Computed values

Q: What does r2SCAN-D4//ωB97X-D3(BJ) give for the product complex (PC) of Si(OCH3)3(CH2CH2CH3)(g) + Si(O)(OSiH3)3(g) → Si(OCH3)3(CHCH2CH3)(g) + Si(OH)(OSiH3)3(g) (doublet; second reactant: a molecular model of a non-bridging oxygen, which is an Si-O radical; surface modeled: silica) (remark: not checked against measurements)?
A: The 298 K enthalpy referenced to the isolated reactants is -155.3 kJ/mol.

Q: What does PBE0-D3(BJ)//ωB97X-D3(BJ) give for the reactant complex of the gas-phase abstraction Pt(CH3)2(cod) + CH3 → Pt(cyclo[CH2CH2CHCHCH2CHCHCH])(CH3)2 + CH4 (doublet; cod: 1,5-cyclooctadiene) (remark: not checked against measurements)?
A: The 298 K enthalpy referenced to the isolated reactants is -30.5 kJ/mol.

Q: What does PBE0-D3(BJ)//ωB97X-D3(BJ) give for the precursor complex for the gas-phase Si2H6 + SiH2 → Si3H8 insertion (S = 0) (remark: not checked against measurements)?
A: The 298 K enthalpy referenced to the isolated reactants is -78.3 kJ/mol.

Task: estimate the PBE0-D3(BJ)//ωB97X-D3(BJ) result for the reactant complex of the gas-phase ligand exchange Rh(C2H4)2(acac) + AlH3 → RhH(C2H4)2 + AlH2(acac) (singlet; acac: acetylacetonate) (remark: not checked against measurements).
Answer: 298 K enthalpy referenced to the isolated reactants -79.7 kJ/mol

Task: estimate the PW6B95-D3(BJ)//ωB97X-D3(BJ) result for the product complex of the gas-phase reaction Hf(N(CH3)2)3Cp + cyclo[NHSiH2NHSiH2] → Hf(cyclo[NSiH2NHSiH2])(N(CH3)2)2Cp + HN(CH3)2 (singlet; second reactant: a molecular model of a silazane ring of two Si; surface modeled: silicon nitride) (remark: not checked against measurements; a structure keeps a stray imaginary mode).
Answer: 298 K enthalpy referenced to the isolated reactants -85.7 kJ/mol

Task: estimate the r2SCAN-D4//ωB97X-D3(BJ) result for the reactant complex of the gas-phase ligand exchange TaI5 + AlH3 → TaHI4 + AlH2I (singlet) (remark: not checked against measurements).
Answer: 298 K enthalpy referenced to the isolated reactants -39.9 kJ/mol

Task: estimate the PBE0-D3(BJ)//ωB97X-D3(BJ) result for the reactant complex of the gas-phase reaction CH3CH2OH + Si(OH)3(Si(OH)3) → SiH(OH)3 + Si(OH)3(OCH2CH3) (singlet; second reactant: a molecular model of an oxygen vacancy, which is an Si-Si bond; surface modeled: silica) (remark: not checked against measurements).
Answer: 298 K enthalpy referenced to the isolated reactants -48.1 kJ/mol

Q: What does r2SCAN-D4//ωB97X-D3(BJ) give for the pre-reactive complex for the protonolysis reaction CuCl + H2O2 → Cu(OOH) + HCl in the gas phase (S = 0) (remark: not checked against measurements)?
A: The 298 K enthalpy referenced to the isolated reactants is -116.8 kJ/mol.

Q: What does r2SCAN-D4//ωB97X-D3(BJ) give for the product complex of the gas-phase reaction Si(CH3)3(N(CH3)2) + HOSiH2OSiH2OH → Si(CH3)3(OSiH2OSiH2OH) + HN(CH3)2 (singlet; second reactant: a molecular model of a pair of neighbouring silanols; surface modeled: silica) (remark: not checked against measurements)?
A: The 298 K enthalpy referenced to the isolated reactants is -129.3 kJ/mol.

Q: What does PBE0-D3(BJ)//ωB97X-D3(BJ) give for the reactant complex of the gas-phase reaction MoO2Br2 + SiH(OSiH3)3 → MoH(O)2Br + SiBr(OSiH3)3 (singlet; second reactant: a molecular model of a hydride; surface modeled: silica) (remark: not checked against measurements)?
A: The 298 K enthalpy referenced to the isolated reactants is -26.6 kJ/mol.

Task: estimate the PBE0-D3(BJ)//ωB97X-D3(BJ) result for the reactant complex of the gas-phase reaction MoOF4 + Si(OH)2(OSiH3)2 → Mo(OSi(OH)(OSiH3)2)(OH)F4 (singlet; second reactant: a molecular model of a geminal silanol; surface modeled: silica) (remark: not checked against measurements).
Answer: 298 K enthalpy referenced to the isolated reactants -30.1 kJ/mol

Task: estimate the r2SCAN-D4//ωB97X-D3(BJ) result for the product complex of the gas-phase oxygen transfer CoCp(CO) + N2O → CoOCp(CO) + N2 (on the triplet surface) (remark: not checked against measurements).
Answer: 298 K enthalpy referenced to the isolated reactants -143.5 kJ/mol

Q: What does r2SCAN-D4//ωB97X-D3(BJ) give for the product complex for the gas-phase ligand-exchange reaction RhCl3 + BH3 → RhHCl2 + BH2Cl (S = 0) (remark: not checked against measurements; a ground state's spin is unsure)?
A: The 298 K enthalpy referenced to the isolated reactants is -264.7 kJ/mol.

Task: estimate the r2SCAN-D4//ωB97X-D3(BJ) result for the reactant complex of the gas-phase abstraction Ni(dmap)2 + OH → Ni(CH3N(CH3)CH2C(CH3)O)(dmap) + H2O (doublet; dmap: 1-dimethylamino-2-propoxide) (remark: not checked against measurements).
Answer: 298 K enthalpy referenced to the isolated reactants -181.6 kJ/mol

Q: What does PBE0-D3(BJ)//ωB97X-D3(BJ) give for an intermediate of the gas-phase insertion Al(CH3)2Cl + SiH2 → Al(SiH2Cl)(CH3)2 (singlet, with both the old and the new bonds) (remark: not checked against measurements)?
A: The 298 K enthalpy referenced to the isolated reactants is -163.6 kJ/mol.

Task: estimate the ωB97M-V//ωB97X-D3(BJ) result for the reactant complex of the gas-phase protolysis Ni(acac)2 + HCl → Ni(acac)Cl + Hacac (triplet; Hacac: acetylacetone (enol), acac: acetylacetonate) (remark: not checked against measurements; a ground state's spin is unsure).
Answer: 298 K enthalpy referenced to the isolated reactants -32.5 kJ/mol